Formula, System, Method, Remark, Lowest-energy charge state over the entire SnO bandgap [e]
H at an O vacancy near the interface of amorphous Al2O3 with SnO(001), 1.1 Å into the amorphous Al2O3 from interface 1, r²SCAN+rVV10, one site in one model; shallow levels aren't counted; a nearby site is lower; a lower state of another sort isn't counted, 1